Calculated properties

Within DFT (r2SCAN), GaIn₅P₆ (#21) is found to have a density of 4.636 g cm⁻³, an average distance from each atom to its closest neighbor of 2.483 Å, a lattice parameter along the a axis of 5.830 Å, a unit-cell edge length b of 17.48 Å, a lattice parameter c of 5.831 Å and a mean distance between the phosphorus site and the 4 closest atoms of 2.526 Å.
GaIn₂LuO₆ (#187) was studied in DFT (r2SCAN), where its density equals 7.414 g cm⁻³, its average distance from each atom to its closest neighbor equals 2.065 Å, its lattice parameter along the a axis equals 3.469 Å, its lattice parameter c equals 12.26 Å and its mean distance between the lutetium site and the 5 closest atoms equals 2.095 Å.
CHfN₃Zr₃ (#107) was studied in DFT (r2SCAN), where its density equals 8.615 g cm⁻³, its average distance from each atom to its closest neighbor equals 2.281 Å, its lattice parameter along the a axis equals 4.600 Å, its lattice parameter c equals 9.223 Å and its mean distance between the zirconium site and the 6 closest atoms equals 2.306 Å.
Within DFT (r2SCAN), Zr3TeSe2 (R32) is found to have a density of 7.175 g cm⁻³, an average distance from each atom to its closest neighbor of 2.789 Å, a lattice parameter along the a axis of 6.346 Å, a lattice parameter c of 11.13 Å, an average nearest-neighbor distance around Te (CN = 6) of 2.845 Å and an average nearest-neighbor distance around Se (CN = 6) of 2.800 Å.
Au₃K₃P₂ (#166) was studied in DFT (r2SCAN), where its density equals 5.959 g cm⁻³, its average distance from each atom to its closest neighbor equals 2.765 Å, its lattice parameter along the a axis equals 6.164 Å, its lattice parameter c equals 19.57 Å and its mean distance between the gold site and the 2 closest atoms equals 2.402 Å.
Within DFT (r2SCAN), CaBeAsH (P3m1) is found to have a density of 3.550 g cm⁻³, an average distance from each atom to its closest neighbor of 1.877 Å, a lattice parameter along the a axis of 3.876 Å, a lattice parameter c of 4.495 Å and a mean distance between the calcium site and the 3 closest atoms of 2.283 Å.
Ag₂CaS₄Si (#121) was studied in DFT (r2SCAN), where its density equals 3.727 g cm⁻³, its average distance from each atom to its closest neighbor equals 2.312 Å, its lattice parameter along the a axis equals 6.035 Å, its lattice parameter c equals 10.08 Å and its mean distance between the calcium site and the 4 closest atoms equals 2.784 Å.
Within DFT (r2SCAN), AuCs₂I₃Rb₂ (#65) is found to have a density of 4.002 g cm⁻³, an average distance from each atom to its closest neighbor of 3.703 Å, a lattice parameter along the a axis of 10.56 Å, a unit-cell edge length b of 15.13 Å, a lattice parameter c of 5.270 Å and an average nearest-neighbor distance around I (CN = 6) of 3.773 Å.